Calculations on CLi4O6Ti in C2 (-2% biaxial strain in the (001) plane) with r2SCAN yield a unit cell dimension a of 9.391 Å, a cell length b of 5.277 Å, a length of lattice vector c of 5.701 Å, a density ρ of 2.588 g/cm^3, an average nearest-neighbour interatomic distance of 1.650 Å and a shortest O nearest-neighbour distance of 1.271 Å.